Calculated properties

* reaction Rh(hfac)(CO)2* → Rh(CO)2* + hfac* on Rh(111) precovered with 23.5 B per nm², 1.57 nm² cell, hfac: hexafluoroacetylacetonate: RPBE//rev-vdW-DF2 (remark: the layer has a lower arrangement that the search missed; the saddle has no imaginary mode on a rigid slab; the surface itself rearranges; the search may have missed a lower arrangement of the layer; DFT didn't follow the whole path; an earlier saddle may be higher) transition-state energy referenced to the vapor-phase reactant -0.35 eV, coverage-induced shift of the transition-state energy from its clean-surface value, both relative to the gas phase -0.82 eV
* SiH2Cl2* dissociation into SiH2Cl* and Cl* on the Si-terminated (112) surface of tetragonal WSi2 with 12.9 preadsorbed O atoms per nm², periodic surface cell of 1.24 square nanometres: r²SCAN+rVV10//rev-vdW-DF2 (remark: the same calculation in rev-vdW-DF2 missed its lab check on clean surfaces' barriers; the barrier may be too high, as the path starts above the reactants' lowest state; the surface itself rearranges; the layer rearranges into a higher form than its reference, and a lower one may exist; may include a further rebuilding of the surface) transition-state energy referenced to the vapor-phase reactant 1.87 eV
* MoI4(ads) → MoI3(ads) + I(ads) on Mo3Si(110) (Si termination, H precoverage 14.8 nm⁻²), periodic surface cell of 1.35 square nanometres: r²SCAN+rVV10//rev-vdW-DF2 (remark: the same calculation in rev-vdW-DF2 missed its lab check on clean surfaces' barriers; the layer rearranges into a higher form than its reference, and a lower one may exist) transition-state energy referenced to the vapor-phase reactant -2.71 eV, coverage-induced shift of the transition-state energy from its clean-surface value, both relative to the gas phase 0.80 eV
* reaction MoHCp(CO)3* → MoH(cyclo[CCHCHCHCH])(CO)3* + H* on Mo(110) precovered with 11.4 H per nm², periodic surface cell of 1.75 square nanometres: rev-vdW-DF2 (remark: this method missed its lab check on clean surfaces' barriers; the barrier may be far too high, as the path may not begin at the reactant's lowest pose) transition-state energy referenced to the vapor-phase reactant -2.66 eV
* reaction Ti(N(CH3)2)2Cl2* → Ti(N(CH3)2)Cl2* + N(CH3)2* on Si-terminated C54-TiSi2(111) precovered with 17.6 Ti per nm², periodic surface cell of 1.36 square nanometres: optB88-vdW//rev-vdW-DF2 (remark: the same calculation in rev-vdW-DF2 missed its lab check on clean surfaces' barriers; the program warned about an electronic state) transition-state energy referenced to the vapor-phase reactant -4.43 eV, coverage-induced shift of the transition-state energy from its clean-surface value, both relative to the gas phase -2.93 eV
* the reaction HF* → F* + H* on Ru/Si-terminated CsCl-type RuSi(110) precovered with 10.3 F per nm², 0.97 nm² cell: optB88-vdW//rev-vdW-DF2 (remark: the same calculation in rev-vdW-DF2 missed its lab check on clean surfaces' barriers; the layer has a lower arrangement that the search missed; the barrier may be too high, as the path starts above the reactants' lowest state; the surface itself rearranges; counts from the reactant's rearranged layer; the top may be too high, as its layer is in a higher form than the reactant's; the search may have missed a lower arrangement of the layer; may include a further rebuilding of the surface; the layer is metastable; a lower path, on which other bonds change too, may exist) transition-state energy referenced to the vapor-phase reactant 1.04 eV
* *CH3OH → *CH2OH + *H on Ir(211) predosed with fluorine to 12.8 atoms nm⁻², periodic surface cell of 1.09 square nanometres: rev-vdW-DF2 (remark: this method missed its lab check on clean surfaces' barriers; any barrier to entering the layer is left out) transition-state energy referenced to the vapor-phase reactant -1.03 eV
* the reaction Ni(iPr-amd)2* → Ni(CH3CH(CH2)NC(CH3)NCH(CH3)CH3)(iPr-amd)* + H* on Al/Ni-terminated NiAl(110) precovered with 8.5 H per nm², 1.64 nm² cell, iPr-amd: N,N'-diisopropylacetamidinate: rev-vdW-DF2 (remark: this method missed its lab check on clean surfaces' barriers; the barrier may be too low, as DFT didn't follow the whole path; any barrier to entering the layer is left out) transition-state energy referenced to the vapor-phase reactant -0.38 eV
* reaction Ni(EtCp)2* → Ni(EtCp)* + (EtCp)* on Ni/Si-terminated NiSi(111) precovered with 2.6 H per nm², periodic surface cell of 1.54 square nanometres: r²SCAN+rVV10//rev-vdW-DF2 (remark: the same calculation in rev-vdW-DF2 missed its lab check on clean surfaces' barriers; any barrier to entering the layer is left out; DFT didn't follow the whole path) transition-state energy referenced to the vapor-phase reactant -0.40 eV
* CH3CH(CH3)OH* → CH3CH(CH3)O* + H* on acac-precovered Ru(0001) (2.5 acac/nm²), 1.59 nm² cell, acac: acetylacetonate: optB88-vdW//rev-vdW-DF2 (remark: the same calculation in rev-vdW-DF2 missed its lab check on clean surfaces' barriers; the barrier may be too high, as the path starts above the reactants' lowest state; any barrier to entering the layer is left out) transition-state energy referenced to the vapor-phase reactant -0.22 eV
* formation of cyclo[CH2CH2CH2CH2CH2CH2CH2CH]* and H* from cyclo[CH2CH2CH2CH2CH2CH2CH2CH2]* on the Pt(111) facet: RPBE//rev-vdW-DF2 transition-state energy referenced to the vapor-phase reactant 1.41 eV
* (hexafluoroacetylacetonato)(1,5-cyclooctadiene) Cu H-loss step Cu(hfac)(cod)* → Cu(cyclo[CH2CH2CHCHCH2CHCHCH])(hfac)* + H* on Al-terminated θ-CuAl2(001) precovered with 1.6 CH3CH(CH2)CH3 per nm², 1.83 nm² cell, cod: 1,5-cyclooctadiene, hfac: hexafluoroacetylacetonate: r²SCAN+rVV10//rev-vdW-DF2 (remark: the same calculation in rev-vdW-DF2 missed its lab check on clean surfaces' barriers; the layer has a lower arrangement that the search missed) transition-state energy referenced to the vapor-phase reactant -2.06 eV